DFT results

The ligand transfer F* + HfCl4 → Cl* + HfFCl3, which hands Cl to a top La atom (originally bonded to 9 F) on LaF₃(0001) slab (in-plane supercell area: 1.33 nm2) was studied in r²SCAN+rVV10, where its Cl-La separation at the saddle point (bond formed in the reaction) equals 2.79 Å, its Hf-F separation at the saddle point (bond formed in the reaction) equals 2.09 Å, its r(Hf-Cl) at the TS, bond broken equals 2.89 Å, its r(F-La) at the TS, bond broken equals 3.59 Å and its ν_imag of the transition state (lower bound) equals 50 1/cm.